Compound  Space group  Theory  Result
C3H20Cl2N2O5Pt  P-1, no. 2  r2SCAN+rVV10  electron effective mass me* at 3° from a 1.7 m₀; effective mass of electrons (7° from the normal to the a–c plane) 8.3 m₀
C14H14O3  P-1, no. 2  r2SCAN+rVV10  electron effective mass me* at 6° from a 5.1 m₀; conduction-band effective mass at 8° from the normal to the (001) plane 13 m₀
CaGeS2  P21/m, no. 11  r2SCAN+rVV10  effective electron mass in the a direction 0.42 m₀; electron effective mass along the b axis 0.44 m₀; electron effective mass along c 11 m₀
RbLaPdO3  C2/m  r²SCAN  electron effective mass along the b axis 0.18 m₀; electron effective mass me* at 2° from a 2.7 m₀; conduction-band effective mass at 2° from the normal to the (001) plane 32 m₀
C6H6AgBF4N4  Pc, no. 7  r2SCAN+rVV10  electron effective mass me* at 16° to [10−1] 1.0 m₀; conduction-band effective mass at 31° from the normal to the (001) plane 10 m₀
Na3Ca2SbO6  Fddd, no. 70  r²SCAN  effective electron mass in the a direction 0.42 m₀; electron effective mass along c 0.45 m₀; electron effective mass along the b axis 0.46 m₀
C4H4BrCsN2O3  P21/c, no. 14  r2SCAN+rVV10  electron effective mass along the b axis 4.2 m₀; electron effective mass along c 25 m₀
RbMnI3  P-1, no. 2  r2SCAN+U+rVV10  conduction-band effective mass at 20° from the normal to the (001) plane 16 m₀; electron eff. mass (23° off the (100) normal) 20 m₀; conduction-band effective mass at 6° to the b direction 29 m₀
Cs3Cd2Cl4F3  Imm2, no. 44  r2SCAN+rVV10  electron effective mass along c 0.37 m₀; effective electron mass in the a direction 0.52 m₀; electron effective mass along the b axis 0.67 m₀
CuInSnSe4  I-4, no. 82  r2SCAN+rVV10  electron eff. mass (ab plane) 0.11 m₀; electron effective mass along c 0.18 m₀
SbOF3  Cmcm, no. 63  r2SCAN+rVV10  electron effective mass along the b axis 0.45 m₀; electron effective mass along c 0.45 m₀; effective electron mass in the a direction 0.95 m₀
CsCeTe4  P4/nbm  r2SCAN+rVV10  electron eff. mass (ab plane) 1.1 m₀; electron effective mass along c 29 m₀
PrScTeO6  P-31c  r²SCAN  electron eff. mass (ab plane) 0.91 m₀; electron effective mass along c 1.1 m₀
ZnTe2O5  Pbcn, no. 60  r²SCAN  electron effective mass along c 0.71 m₀; electron effective mass along the b axis 1.2 m₀; effective electron mass in the a direction 2.6 m₀
C26H28N4O10  P-1, no. 2  r2SCAN+rVV10  effective electron mass in the a direction 1.4 m₀
Y2Sc4S9  P-3c1, no. 165  r²SCAN  electron eff. mass (ab plane) 1.7 m₀; electron effective mass along c 2.6 m₀
Ag2PHSe4  P1, no. 1  r²SCAN  electron eff. mass (22° off the (100) normal) 0.23 m₀; electron effective mass me* at 10° to [1−11] 0.31 m₀; electron effective mass me* at 18° to [1−1−1] 0.47 m₀
PbCrSn2Cl8  P-1, no. 2  r2SCAN+U+rVV10  effective mass of electrons (15° from the normal to the a–c plane) 7.0 m₀; conduction-band effective mass at 4° from the normal to the (001) plane 9.3 m₀; electron effective mass me* at 15° from a 21 m₀
C2H7N4NaO2  Pnma, no. 62  r2SCAN+rVV10  electron effective mass along the b axis 3.4 m₀; electron effective mass along c 7.9 m₀; effective electron mass in the a direction 14 m₀
BaAuNpO6  C2, no. 5  r²SCAN  effective electron mass in the a direction 17 m₀; electron effective mass along the b axis 34 m₀
CsTbSnI6  P312  r2SCAN+rVV10  electron eff. mass (ab plane) 1.8 m₀; electron effective mass along c 11 m₀
chlorine(IV) oxide (ClO2)  Pbca, no. 61  r2SCAN+rVV10  electron effective mass along the b axis 3.2 m₀; effective electron mass in the a direction 9.9 m₀; electron effective mass along c 37 m₀
Tl2MnGeBr6  R-3  r2SCAN+U+rVV10  electron eff. mass (ab plane) 0.60 m₀; electron effective mass along c 0.46 m₀
Tl2Ba(CO3)2  R-3m, no. 166  r²SCAN  electron eff. mass (ab plane) 0.71 m₀; electron effective mass along c 1.0 m₀
PbCu2F6  C2/m  r²SCAN  conduction-band effective mass at 14° from the normal to the (001) plane 18 m₀; electron effective mass along the b axis 27 m₀; electron effective mass me* at 14° from a 34 m₀
Li3FeRhO5  P-1  r2SCAN+U  electron effective mass me* at 7° from a 11 m₀; electron effective mass me* at 20° to [111] 19 m₀
Ba11InAs9  Iba2, no. 45  r2SCAN+rVV10  electron effective mass along c 1.4 m₀; electron effective mass along the b axis 1.5 m₀; effective electron mass in the a direction 7.6 m₀
K2LiCrH6  P-3m1, no. 164  r²SCAN  electron eff. mass (ab plane) 1.5 m₀; electron effective mass along c 0.83 m₀
KAuP2  C2/c, no. 15  r²SCAN  electron eff. mass (19° off the (100) normal) 0.21 m₀; electron effective mass along the b axis 0.37 m₀; electron effective mass in a direction tilted 19 degrees from the c axis 0.39 m₀
C17H18ClNO  P-1, no. 2  r2SCAN+rVV10  electron effective mass in a direction tilted 14 degrees from the c axis 6.3 m₀; electron eff. mass (12° off the (100) normal) 20 m₀; conduction-band effective mass at 18° to the b direction 30 m₀
La2MoO6  C2/c, no. 15  r²SCAN  electron effective mass in a direction tilted 10 degrees from the c axis 4.2 m₀; electron eff. mass (10° off the (100) normal) 16 m₀; electron effective mass along the b axis 27 m₀
Ca2(SO4)2·H2O  C2  r²SCAN  electron effective mass in a direction tilted 9 degrees from the c axis 0.60 m₀; conduction-band effective mass normal to that direction 0.58 m₀